K2Ru3O8 (space group C2/m) | r2SCAN | calculated E_gap 0.24 eV
triclinic B8Br6P4 (space group P-1, triclinic) | HSE06 | calculated E_gap 4.18 eV
CsNpCl6 (space group R-3m) | HSE06 | calculated E_gap 2.49 eV
RaSn(BO3)2 (space group R-3) | HSE06 | calculated E_gap 5.50 eV
monoclinic Br2Ca2HgO2 (space group C2/m, monoclinic) | HSE06 | calculated E_gap 4.22 eV
orthorhombic Bi2O9SrTa2 (space group Aea2, orthorhombic) | HSE06 | calculated E_gap 3.73 eV; vs measured: Bi2O9SrTa2 (Cmc21): band gap 3.94 eV (photoconductivity)
orthorhombic Ac2ClF5 (space group Immm, orthorhombic) | HSE06 | calculated E_gap 7.43 eV
hexagonal CuS7SiTm3 (space group P63, hexagonal) | r2SCAN (remark: 4f levels left out) | calculated E_gap 2.27 eV
tetragonal CsCuK2O2 (space group I4/mmm, tetragonal) | HSE06 | calculated E_gap 2.93 eV
trigonal Ag2LaScSn2 (space group P3m1, trigonal) | HSE06 | calculated E_gap 0.00 eV
monoclinic CaClFeO2 (space group C2/m, monoclinic) | HSE06 | calculated E_gap 3.72 eV
tetragonal BaSnTe2 (space group P4/mmm, tetragonal) | HSE06 | calculated E_gap 0.97 eV
orthorhombic F6MoRbSr (space group Imma, orthorhombic) | HSE06 | calculated E_gap 3.59 eV
rhombohedral Al3GeSr2 (space group R-3m, rhombohedral) | r2SCAN | calculated E_gap 0.00 eV
triclinic Se5Ti3 (space group P-1, triclinic) | r2SCAN | calculated E_gap 0.00 eV
trigonal Ag2AlGaO4 (space group P-3m1, trigonal) | HSE06 | calculated E_gap 2.42 eV
orthorhombic HfRh5Ta2 (space group Pbam, orthorhombic) | r2SCAN | calculated E_gap 0.00 eV
Zn5In2S8 (space group I-4m2) | HSE06 | calculated E_gap 2.63 eV; vs measured: Zn5In2S8 (hexagonal): band gap 2.84 eV
monoclinic BaF5Gd (space group C2/c, monoclinic) | r2SCAN | calculated E_gap 6.37 eV
monoclinic At5CoY4 (space group C2/m, monoclinic) | HSE06 | calculated E_gap 0.30 eV
orthorhombic BrClZn (space group Cmc21, orthorhombic) | HSE06 | calculated E_gap 4.97 eV
monoclinic Po4ThTl4 (space group C2/m, monoclinic) | r2SCAN+rVV10 | calculated E_gap 1.05 eV
tetragonal KN6Rb (space group I422, tetragonal) | HSE06 | calculated E_gap 5.53 eV
orthorhombic AgF4MgNa (space group Imma, orthorhombic) | HSE06 | calculated E_gap 4.17 eV